First-principles data

Crystal; Symmetry; System; Functional; Electronic density of states near the Fermi level (within about 0.4 eV) [states/eV per atom]
In5Mg; P-62m; neutral antisite Mg on the In sublattice (next to 10 In and 2 Mg), 36-site supercell; PBE; 0.479